{"compound": "rhombohedral HfZn3Ga3", "space_group": "R-3m, No. 166", "system": "-1% biaxial strain parallel to (0001)", "method": "r²SCAN", "V/N [Å³/atom]": 17.4}
{"compound": "V2MoSn", "space_group": "Ama2", "method": "PBEsol", "589 nm reflectivity [%]": 61.65, "index of refraction at 589 nm": 3.864, "optical constant k at λ = 589 nm": 4.080, "index of refraction at 193 nm": 1.654, "optical constant k at λ = 193 nm": 2.043}
{"compound": "monoclinic Hf3Zr2CrN6", "space_group": "P2/m, No. 10", "system": "under uniaxial strain of +1% in the [100] direction", "method": "PBEsol", "a [Å]": 5.489, "cell length b [Å]": 3.153, "c-axis lattice parameter [Å]": 7.684, "density [g/cm^3]": 10.67, "average distance from each atom to its closest neighbor [Å]": 2.191, "minimum first-shell distance around N [Å]": 2.141}
{"compound": "tetragonal Ti3Mo2Al", "space_group": "P4/mmm, No. 123", "system": "pressure: 4 GPa", "method": "LDA", "DOS near EF (about ±0.2 eV) [states/eV per atom]": 0.998}
{"compound": "monoclinic Mg2ZrMnN4", "space_group": "P2/m, No. 10", "method": "MS-PBEl", "remark": "doubtful", "electron effective mass m* [m_e]": 0.51}
{"compound": "TiNb2C2", "space_group": "P4/mbm", "method": "PET-OMat-S (machine-learned potential)", "B0 [GPa]": 236}
{"compound": "NbW2S4Se2", "space_group": "P-3m1", "method": "HSE06", "theoretical band-gap energy [eV]": 0.00}
{"compound": "cubic spinel ZnGa2O4", "system": "under uniaxial strain of +0.8% in the [001] direction", "method": "RS-DDH", "theoretical band-gap energy [eV]": 4.90}
{"compound": "NaBaHgBi", "space_group": "F-43m", "method": "AM05", "V/N [Å³/atom]": 32.8}
{"compound": "monoclinic Pb3SnS4", "space_group": "C2/c, No. 15", "system": "under uniaxial strain of -0.5% in the [001] direction", "method": "N12", "total energy per atom referenced to zero strain [meV/atom]": 0.154, "applied uniaxial stress (σ > 0 for tension) [GPa]": -0.314}
{"compound": "trigonal Mg6SSeTe4", "space_group": "P3m1, No. 156", "system": "+3.38% shear, axes [0001] and [11-20]", "method": "PBEsol+D3", "theoretical band-gap energy [eV]": 1.84}
{"compound": "zinc-blende SiGe", "space_group": "F-43m", "method": "GFN1-xTB (tight binding)", "V/N [Å³/atom]": 23.1}
{"compound": "orthorhombic LaLu2O4", "space_group": "Cmcm, No. 63", "method": "HSE06", "formation energy [eV per atom]": -3.34}
{"compound": "CaCoC", "space_group": "P4/nmm", "method": "PBEsol", "formation energy [eV per atom]": -0.15}
{"compound": "monoclinic C6H2Cl2O4", "space_group": "P21/c, No. 14", "system": "-2% biaxial strain parallel to (001)", "method": "r2SCAN+D3(BJ)", "hole effective mass (harmonic mean over directions) [m_e]": 2.909, "total energy per atom referenced to zero strain [meV/atom]": 0.999, "half-trace of the in-plane stress tensor (compression negative) [GPa]": -0.684}
{"compound": "hexagonal AlB2N3", "space_group": "P63mc, No. 186", "method": "PBEsol", "V/N [Å³/atom]": 7.4}
{"compound": "Na2PdBr6", "space_group": "R-3", "method": "HSE06+D3(BJ)", "V/N [Å³/atom]": 26.0}
{"compound": "hexagonal ZrS2", "space_group": "P63mc, No. 186", "method": "r2SCAN+rVV10", "hole effective mass (harmonic mean over directions) [m_e]": 0.828}
{"compound": "trigonal ordered W0.25Mo0.75S1.75Se0.25", "space_group": "P3m1, No. 156", "method": "PBEsol+DMFT", "largest screened d-shell local moment in the paramagnetic phase [Bohr magnetons]": 0.073, "maximum short-time (τ = 0) d-shell moment [Bohr magnetons]": 1.735}
{"compound": "hexagonal W3Co2Al3", "space_group": "P-62m, No. 189", "method": "HSE06", "DOS near EF (about ±0.2 eV) [states/eV per atom]": 0.393}
{"compound": "rhombohedral ordered FrPtBr1.5Cl1.5", "space_group": "R-3m, No. 166", "method": "PBEsol", "V/N [Å³/atom]": 26.6}
{"compound": "KAg2PCl6", "space_group": "R3", "method": "MACE-MPA-0 (machine-learned potential)", "V/N [Å³/atom]": 31.2}
{"compound": "tetragonal Au3Mg4", "space_group": "I4/mmm, No. 139", "method": "PBEsol", "V/N [Å³/atom]": 18.2}
{"compound": "tetragonal CdSiP2", "space_group": "I-42d, No. 122", "system": "+1.5% biaxial (001) strain at constant perpendicular cell length", "method": "TASK", "theoretical band-gap energy [eV]": 2.12, "observed": "unstrained CdSiP2 (I-42d): band gap = 2.2 eV"}
{"compound": "CrPd5Cu2", "space_group": "I4/mmm", "method": "MACE-MPA-0 (machine-learned potential)", "remark": "not the ground state", "B0 [GPa]": 145}
{"compound": "trigonal Ti2Si2MoC5", "space_group": "P3m1, No. 156", "method": "r²SCAN", "589 nm reflectivity [%]": 35.54, "index of refraction at 589 nm": 3.415, "optical constant k at λ = 589 nm": 1.304, "index of refraction at 193 nm": 2.073, "optical constant k at λ = 193 nm": 1.637}
{"compound": "monoclinic Hf2Ag2ZnF14", "space_group": "C2/m, No. 12", "system": "pressure: 7.5 GPa", "method": "MACE-MPA-0 (machine-learned potential)", "V/N [Å³/atom]": 13.0}
{"compound": "orthorhombic Sc2CoNiZn2", "space_group": "Pmma, No. 51", "method": "WC", "remark": "doubtful: it includes the strain energy of another functional's geometry", "formation energy [eV per atom]": -0.40}
{"compound": "tetragonal ScB4N5", "space_group": "I-4, No. 82", "method": "r²SCAN", "remark": "doubtful", "electron effective mass m* [m_e]": 0.81}
{"compound": "GeSb2Te4", "system": "atomically thin sheet, εxx = +2%, other strain components zero, x ∥ shortest lattice vector", "method": "r²SCAN", "remark": "doubtful: the k-points may have missed a band edge, or a crossing of bands", "electron affinity χ [eV]": 4.80}
{"compound": "trigonal Mn3Co5Ni2", "space_group": "P3m1, No. 156", "method": "PBEsol", "V/N [Å³/atom]": 10.2}
{"compound": "tetragonal VFe8", "space_group": "I4/mmm, No. 139", "method": "r²SCAN", "remark": "doubtful", "DOS near EF (about ±0.2 eV) [states/eV per atom]": 0.474, "spin polarisation of the electronic states near the Fermi level [%]": -24.88, "maximum site-projected spin moment [Bohr magnetons]": 2.479}